First-principles data

| crystal | case | theory | remark | defect-induced shift in the Ti 2p binding energy of the same atom [eV] | initial-state contribution to the Ti 2p core-level shift relative to the same atom without the defect [eV] | core-hole screening contribution to the Ti 2p shift with respect to the same atom in the absence of the defect [eV] |
|---|---|---|---|---|---|---|
| TiN(111)/Hf0.5Zr0.5O2/TiN(111) heterostructure with an orthorhombic Hf0.5Zr0.5O2 layer | Ti atom (bonded to 1 O at 2.01 Å and 6 N at 2.17 to 2.24 Å; bonded to the added O; 2.5 Å into the electrode from the electrode's outer plane that the polarization points away from) at interstitial O (2.6 Å into the electrode from the electrode's outer plane that the polarization points towards) in a stack | PBEsol ΔSCF on r2SCAN geometries | atoms' shifts narrowly missed their lab check; one small model of the interface; a lower structure may be missing; the stack's own moments are left out | 0.33 | 0.36 | -0.03 |